Relaxed structures from a DFT study of La on Zr's site next to N on O's site in ZrO2 (P21/c); on the O site with 4 Zr at a mean 2.21 Å

They can include metastable forms, forms that only their symmetry keeps from distorting, and reference structures, such as a clean host or a free molecule. Many lattices were held, and may come from another functional. Learned potentials proposed many of the starting structures, and made any amorphous part.

A supercell with the defect (1 La, 1 N, 95 O and 47 Zr atoms, charge -1, net moment 1 μB), relaxed in HSE06:
144
Lattice="-4.2917 -10.4497 -5.2508 4.2917 -10.4497 5.2508 -11.1685 5.2249 5.2802" pbc="T T T"
Zr -3.393 -10.219 -3.701
O -4.964 -9.093 -2.698
O -4.507 -11.793 -2.489
O -4.506 -6.57 -2.478
O -2.661 -14.762 -1.829
O -7.777 -9.568 -1.814
O -2.656 -9.598 -1.766
O -2.635 -4.335 -1.807
Zr -6.062 -10.664 -1.509
Zr -6.068 -5.447 -1.518
Zr -3.836 -13.267 -1.084
Zr -8.957 -8.066 -1.08
Zr -3.824 -8.059 -1.086
O -2.108 -17.412 -0.814
O -7.254 -12.169 -0.776
O -2.11 -12.174 -0.786
O -12.38 -6.993 -0.784
O -2.108 -6.957 -0.795
O -7.247 -6.95 -0.783
O -5.389 -14.403 -0.108
O -0.244 -14.345 -0.142
O -10.524 -9.188 -0.104
O -5.389 -9.186 -0.096
O -0.248 -9.175 -0.12
O -10.524 -3.968 -0.092
O -5.379 -3.963 -0.117
O -0.245 -3.957 -0.125
O -0.334 -19.708 -0.018
O -4.931 -11.718 0.139
O -10.063 -6.51 0.15
O -4.927 -6.494 0.139
O 0.102 -16.824 0.171
O -3.058 -13.951 0.807
O -8.185 -8.732 0.808
O -3.07 -8.708 0.828
O -8.19 -3.517 0.812
O -3.066 -3.494 0.82
O -13.294 -3.542 0.976
Zr -1.355 -18.068 1.116
Zr -6.502 -12.839 1.12
Zr -1.336 -12.841 1.096
Zr -11.657 -7.606 1.124
Zr -6.484 -7.612 1.115
Zr -1.342 -7.617 1.103
Zr -6.484 -2.4 1.106
Zr -1.341 -2.389 1.103
Zr -11.611 -2.384 1.174
Zr -4.248 -15.452 1.538
Zr 0.895 -15.437 1.537
Zr -9.415 -10.211 1.538
Zr -4.238 -10.228 1.535
Zr 0.913 -10.228 1.532
Zr -9.396 -5.011 1.548
Zr -4.243 -5.005 1.536
Zr 0.864 -4.994 1.51
Zr -4.238 0.212 1.528
O -2.543 -16.56 1.841
O -2.528 -11.332 1.824
O -7.682 -6.124 1.847
O -2.526 -6.101 1.825
O -7.652 -0.888 1.836
O -2.524 -0.88 1.833
O -7.73 -11.384 1.885
O -12.848 -6.14 1.879
O -5.811 -14.33 2.52
O -0.668 -14.332 2.505
O -10.975 -9.053 2.525
O -5.796 -9.091 2.517
O -0.665 -9.108 2.499
O -5.808 -3.883 2.504
O -0.688 -3.873 2.513
O -5.804 1.328 2.515
O -10.641 -11.627 2.623
O -10.942 -3.895 2.557
O -0.207 -11.804 2.745
O -0.219 -6.57 2.747
O -5.335 -1.353 2.743
O -5.314 -17.042 2.753
O -5.356 -11.786 2.755
O -5.349 -6.565 2.762
O -10.499 -6.547 2.777
O -10.513 -1.351 2.778
O -8.584 -14.973 3.369
O -3.489 -14.787 3.436
O -3.488 -9.582 3.438
O -8.639 -9.55 3.434
O -8.619 -4.326 3.438
O -3.49 -4.346 3.442
O -8.623 0.886 3.435
O 1.628 -9.603 3.453
Zr -6.892 -15.935 3.725
Zr -1.766 -10.682 3.727
Zr -12.137 -10.624 3.746
Zr -6.881 -10.637 3.748
Zr -6.92 -5.45 3.743
Zr -1.77 -5.447 3.733
Zr -6.902 -0.217 3.72
Zr -12.084 -5.449 3.762
Zr -12.089 -0.225 3.752
La -9.801 -13.221 4.106
Zr 0.479 -8.064 4.145
Zr -4.682 -13.279 4.179
Zr 0.469 -13.285 4.161
Zr -4.662 -8.058 4.162
Zr -9.832 -8.047 4.167
Zr -9.84 -2.849 4.175
Zr -4.682 -2.838 4.16
Zr -9.826 2.378 4.174
O -2.936 -12.196 4.448
O -2.944 -6.97 4.434
O -8.136 -1.703 4.44
O 2.181 -12.198 4.466
O -8.116 -6.937 4.489
O -7.933 -12.08 4.596
O -1.089 -9.199 5.123
O -6.238 -3.973 5.109
O -6.237 -9.178 5.154
O -5.777 -1.267 5.342
O -5.653 -11.719 5.424
O -0.624 -11.724 5.375
O -10.943 -6.476 5.402
O -5.779 -6.528 5.381
O -0.627 -6.49 5.369
O -10.96 -1.266 5.392
O -10.921 3.925 5.405
O -3.895 -8.744 6.044
O -9.075 -8.729 6.075
O 1.198 -8.698 6.073
O -9.088 -3.503 6.058
O -3.911 -3.512 6.059
O -9.075 1.709 6.073
Zr -2.164 -7.646 6.344
Zr -7.393 -2.315 6.328
Zr -7.354 -7.626 6.385
Zr -5.085 -10.229 6.793
Zr -5.064 -5.057 6.756
O -3.33 -6.174 7.045
O -8.568 -11.343 7.131
O -8.551 -6.127 7.115
O -8.656 -0.898 7.103
N -6.786 -3.955 7.65
O -6.678 -9.137 7.777
O -6.22 -6.624 8.016
Zr -7.783 -5.465 9.033
